First-principles data

## PbCdTe2 (space group R-3m), Bi substituting for Te, 1 in 14
DFT (PBEsol) results
a-axis lattice constant: 4.398 angstrom
unit-cell parameter c: 21.29 angstrom
mean dopant-site bond length (CN = 6): 3.100 angstrom
change in cell volume per atom: 0.033 %

## Ta2O5 (tantalum pentoxide) (space group No. 65)
r2SCAN meta-GGA results
calculated widest DOS gap near the Fermi level EF: 2.684 eV
calculated energy gap between occupied and unoccupied states: 2.684 eV
expt.: Ta2O5 (phase not stated): band gap 4.0 eV (n-type)

## 2H-zinc sulfide (10-10), 6.6 Å slab
DFT (PBE) results
conduction band minimum below the vacuum level: 3.5 eV
expt.: ZnS (phase not stated): electron affinity 3.8 eV

## BiSbSe3 (space group No. 160), 2D sheet, 1 monolayer
optB86b-vdW results
conduction band minimum below the vacuum level: 5.1 eV

## W-Mo compound W3Mo2 (space group No. 139)
r2SCAN meta-GGA results
DOS within ~0.2 eV of EF: 0.450 states/eV per atom

## zincblende SiSn
DFT (PBEsol) results
E_form: 0.1 eV per atom

## HfTiSe2Te2 (space group No. 156)
PBE+D3(BJ) results
E_form: -1.0 eV per atom

## rocksalt calcium selenide (110) (space group No. 225), 10.5 Å slab
DFT (PBEsol) results
surface energy σ: 0.9 J m⁻²

## SnGeSi3 (space group No. 160), Sb replacing Si (SbSi) (site 2 of 6), 1/18 substitution
r2SCAN meta-GGA results
a-axis lattice constant: 4.080 angstrom
unit-cell parameter c: 49.60 angstrom
mean dopant-site bond length (CN = 4): 2.664 angstrom
change in cell volume per atom: 1.987 %

## hafnium cobalt silicide HfCoSi (space group No. 216)
DFT (PBE) results
DOS within ~0.2 eV of EF: 1.356 states/eV per atom
average electron speed at the Fermi level: 1.786 10⁵ m/s
spin polarisation in the vicinity of the Fermi level: -30.67 %
largest atomic spin magnetic moment: 0.449 μB
arithmetic mean of the Voigt and Reuss shear moduli: 49.68 GPa
E_Hill: 134.9 GPa

## I-copper tungsten sulfide, 2D sheet, 1 monolayer
r2SCAN+D3(BJ) results
conduction band minimum below the vacuum level: 4.1 eV

## cubic La2O3 (space group Ia-3), Sc substituting for La (site 2 of 2), 1 in 16
DFT (PBE) results
a-axis lattice constant: 11.31 angstrom
mean dopant-site bond length (CN = 6): 2.226 angstrom
change in cell volume per atom: -2.373 %

## tungsten molybdenum chromium nitride W2MoCrN4 (space group No. 164), neutral W vacancy (VW), periodic cell with 32 atoms
r2SCAN meta-GGA results
remark: doubtful: the cells may be in different spin or electronic states, so their differences needn't come from the stated change
total magnetic moment per cell: 11.6 μB

## argutite (germanium dioxide), (100) face, 8.9 Å slab
PBE+D3(BJ) results
remark: doubtful: it includes the strain energy of another functional's geometry
surface energy σ: 1.2 J m⁻²

## HfTiO4 (hafnium titanate) (space group No. 11), (010) face, 3.8 Å slab
DFT (PBEsol) results
conduction band minimum below the vacuum level: 3.5 eV

## HfTiN2 (space group Pmmn), Zr substituting for Ti, 1 in 8
r2SCAN meta-GGA results
a-axis lattice constant: 3.066 angstrom
cell length b: 5.313 angstrom
unit-cell parameter c: 5.285 angstrom
mean dopant-site bond length (CN = 6): 2.230 angstrom
change in cell volume per atom: 1.626 %

## In2PSb (space group R-3m), (11-20) surface, 4.0 Å film
DFT (PBEsol) results
electron work function: 4.7 eV

## NbMoSe2Te2 (space group No. 187)
rev-vdW-DF2 results
DOS within ~0.4 eV of EF: 0.508 states/eV per atom

## Lu-Zr compound LuZr (space group No. 8)
DFT (PBEsol) results
E_form: 0.0 eV per atom

## Zn2SSe (10-10) (space group No. 186), 10.3 Å slab
PBEsol+D3(BJ) results
conduction band minimum below the vacuum level: 4.1 eV

## SnGeSiN4 (space group Cc), neutral N vacancy (site 1 of 4), 28-atom cell, from the pure elements
SevenNet-l3i5+D3(BJ) (machine-learned potential) results
formation energy: 1.7 eV

## cesium silver fluoride CsAgF3 (space group No. 140), Rb replacing Cs (RbCs), 1/6 substitution
PET-MAD-S 1.6 (machine-learned potential) results
remark: doubtful
energy of substitution: 0.1 eV

## zirconium titanium nitride Zr3TiN4 (space group No. 221), neutral N vacancy (VN) (next to 2 Ti and 4 Zr), periodic cell with 32 atoms
DFT (PBEsol) results
DOS within ~0.4 eV of EF: 0.384 states/eV per atom

## Al4PAs3 (space group No. 6)
revPBE results
hole eff. mass (directional harmonic avg.): 0.325 mₑ